compound; space group; method; result
orthorhombic Au₆Pd₅Zr; Immm; DFT-r2SCAN; "nearest-neighbour Pd–Au distance 2.80 angstrom; nearest-neighbour Zr–Pd distance 2.80 angstrom"
Cs3K3CaI8; R-3m; r2SCAN+rVV10; "nearest-neighbour Ca–I distance 3.17 angstrom; nearest-neighbour K–I distance 3.49 angstrom; nearest-neighbour Cs–I distance 3.78 angstrom"
monoclinic NiCa₂N₂; C2/m; DFT-r2SCAN; "nearest-neighbour Ni–N distance 1.84 angstrom; nearest-neighbour Ca–N distance 2.31 angstrom"
cubic Pu₃CdTl₄O₁₂; Im-3m; r2SCAN+U; "nearest-neighbour Pu–O distance 1.93 angstrom; nearest-neighbour Cd–O distance 2.36 angstrom; nearest-neighbour Tl–O distance 3.03 angstrom"
rhombohedral Eu₃Si₂S₈; R-3c; DFT-r2SCAN; "nearest-neighbour Si–S distance 2.12 angstrom; nearest-neighbour Eu–S distance 2.84 angstrom"
monoclinic SnZn₂Pt₈; C2/m; DFT-r2SCAN; "nearest-neighbour Pt–Zn distance 2.63 angstrom; nearest-neighbour Pt–Sn distance 2.71 angstrom"
monoclinic Tm₃CeS₆; P2₁/m; DFT-r2SCAN; "nearest-neighbour Tm–S distance 2.62 angstrom; nearest-neighbour Ce–S distance 2.90 angstrom"
trigonal InZnNi₄Hf₂; P-3m1; DFT-r2SCAN; "nearest-neighbour Ni–Zn distance 2.49 angstrom; nearest-neighbour Ni–In distance 2.52 angstrom; nearest-neighbour Hf–Ni distance 2.59 angstrom"
tetragonal Ni₁₅Ti₄Sb; P4/mmm; DFT-r2SCAN; "closest Ni–Ni contact distance 2.51 angstrom; nearest-neighbour Ti–Ni distance 2.51 angstrom; nearest-neighbour Ni–Sb distance 2.54 angstrom"
monoclinic C₁₂H₈CuN₂O₄; Cc; r2SCAN+rVV10; "nearest-neighbour H–C distance 1.08 angstrom; nearest-neighbour C–O distance 1.23 angstrom; nearest-neighbour N–C distance 1.34 angstrom; closest C–C contact distance 1.38 angstrom; nearest-neighbour Cu–O distance 1.97 angstrom"
rhombohedral ZnFe₃C; R-3m; DFT-r2SCAN; "nearest-neighbour Fe–C distance 1.92 angstrom; nearest-neighbour Fe–Zn distance 2.65 angstrom"
monoclinic C₄H₆N₂O; C2/c; r2SCAN+rVV10; "nearest-neighbour H–O distance 1.00 angstrom; nearest-neighbour H–N distance 1.03 angstrom; nearest-neighbour C–H distance 1.08 angstrom; nearest-neighbour C–N distance 1.32 angstrom; closest C–C contact distance 1.37 angstrom"
CaSc2Mg; P4mm; DFT-r2SCAN; "nearest-neighbour Sc–Mg distance 3.17 angstrom; closest Sc–Sc contact distance 3.20 angstrom; nearest-neighbour Ca–Mg distance 3.46 angstrom"
tetragonal RhCoLaP₂; I-4m2; DFT-r2SCAN; "nearest-neighbour Co–P distance 2.29 angstrom; nearest-neighbour Rh–P distance 2.29 angstrom; nearest-neighbour La–P distance 3.19 angstrom"
rhombohedral SnV₂C; R-3m; DFT-r2SCAN; "nearest-neighbour V–C distance 2.05 angstrom; nearest-neighbour V–Sn distance 2.93 angstrom"
orthorhombic ZnScGe; Pnma; DFT-r2SCAN; "nearest-neighbour Zn–Ge distance 2.50 angstrom; nearest-neighbour Sc–Ge distance 2.82 angstrom"
monoclinic IrCe₄Br₅; C2/m; r2SCAN+U; "nearest-neighbour Ce–Ir distance 2.69 angstrom; nearest-neighbour Ce–Br distance 3.04 angstrom"
cubic PbF₂; Fm-3m; DFT-r2SCAN; nearest-neighbour Pb–F distance 2.56 angstrom
C10H19NO6; P1; r2SCAN+rVV10; "nearest-neighbour H–O distance 0.98 angstrom; nearest-neighbour C–H distance 1.09 angstrom; nearest-neighbour C–O distance 1.40 angstrom; nearest-neighbour C–N distance 1.46 angstrom"
Co5Ga4Ge; P4/mmm; DFT-r2SCAN; "nearest-neighbour Co–Ga distance 2.47 angstrom; nearest-neighbour Co–Ge distance 2.47 angstrom"
Tl2U2O7; Imma; DFT-r2SCAN; "nearest-neighbour U–O distance 1.87 angstrom; nearest-neighbour Tl–O distance 2.75 angstrom"
tetragonal Pd₆NbMg; P4/mmm; DFT-r2SCAN; "closest Pd–Pd contact distance 2.74 angstrom; nearest-neighbour Nb–Pd distance 2.75 angstrom; nearest-neighbour Mg–Pd distance 2.79 angstrom"
tetragonal Ir₂CaSrSi₂; P4mm; DFT-r2SCAN; "nearest-neighbour Ir–Si distance 2.40 angstrom; nearest-neighbour Ca–Si distance 3.09 angstrom; nearest-neighbour Sr–Si distance 3.22 angstrom"
monoclinic ordered RbI₀.₂Cl₀.₈; C2/m; r2SCAN+rVV10; "nearest-neighbour Rb–Cl distance 3.25 angstrom; nearest-neighbour Rb–I distance 3.51 angstrom"